Computed values

hexagonal BaZrSe3 (P63/mmc) / r2SCAN+rVV10 / DOS(EF): 0.042 per eV per atom
tetragonal Pt8Si (I4/mmm) / DFT (r2SCAN) / DOS(EF): 1.06 per eV per atom
monoclinic CaLa2RuC4 (C2/m) / DFT (r2SCAN) / DOS(EF): 0.38 per eV per atom
triclinic TaPd7Pt4 (P-1) / DFT (r2SCAN) / DOS(EF): 0.95 per eV per atom
monoclinic Cs3Pb2NpSe6 (C2/m) / r2SCAN+rVV10 / DOS(EF): 0.30 per eV per atom
monoclinic Ag3ReBr2Cl6 (C2/m) / r2SCAN+rVV10 / DOS(EF): 0.32 per eV per atom
orthorhombic MgPtZn3 (Cmcm) / DFT (r2SCAN) / DOS(EF): 0.29 per eV per atom
hexagonal CaLaNi2Sb2 (P6_3/mmc) / DFT (r2SCAN) / DOS(EF): 0.45 per eV per atom